Simulation summary

Calculations on interstitial O near the interface of amorphous HfO2 on amorphous InGa3Zn2O8 (2.5 Å into the amorphous HfO2 from interface 1, bonded to 2 Hf + 1 O at charge +2, bonded to 3 Hf + 1 Zn at charge -2) with TASK (remark: one site in one model; the defect moves or rebonds away from this site; the same calculation in HSE06 missed its lab check) yield an effective Hubbard correlation energy U of the defect at charge 0 of 1.61 eV. With r²SCAN, we obtain for InAs [F-43m] (under a constant hydrostatic tension of 2 GPa, in tension along [111], other stresses relaxed, stress and strain counted from the hydrostatic state) a d(In–As) of the most stretched bond at tensile strain ε = 0% of 2.679 Å, a d(In–As) of the most stretched bond at tensile strain ε = 1% of 2.694 Å, a d(In–As) of the most stretched bond at tensile strain ε = 2.5% of 2.719 Å, a d(In–As) of the most stretched bond at tensile strain ε = 5% of 2.765 Å, a d(In–As) of the most stretched bond at tensile strain ε = 7.5% of 2.821 Å and a d(In–As) of the most stretched bond at tensile strain ε = 10% of 2.886 Å. With r²SCAN, we obtain for an O atom (bonded to 3 In and 1 Ga; 2.37 Å from the defect) at an O vacancy holding one H (charge -1; as H on metal; the missing O was bonded to 2 In and 1 Ga; nearest metals Ga at 1.6 Å, In at 1.6 Å, In at 2.8 Å, Ga at 3.2 Å and Zn at 3.5 Å) in amorphous oxide with a metal composition of In:Ga:Zn = 2:1:2 (remark: not checked against measurements; a learned potential made the glass; it may ionize in a larger cell; metals trap two of the electrons, and in HSE06 such forms are almost never as stable as charge +1; without the cell's charged background, about 0.2 eV higher per unit of positive charge; with the core hole its sign may differ) an initial-state contribution to the O 1s binding energy shift from the average over O atoms in the defect-free film of 0.01 eV and an O 1s BE shift (initial state only, same atom, defective minus pristine) of 0.33 eV. Calculations on Co_i at the 90° Shockley partial in Ge [Fd-3m] (Burgers vector 1/6⟨112⟩, line along ⟨110⟩, glide plane (111), core structure: glide set, with the double-period reconstruction, one defect per 16.1 Å of line) with r²SCAN (remark: this method missed its lab check in Si) yield a segregation energy to the dislocation with EF at VBM + 0.02 eV, sign chosen so that positive means attraction of 0.44 eV and a segregation energy to the dislocation with EF at VBM + 0.24 eV, sign chosen so that positive means attraction of 0.66 eV.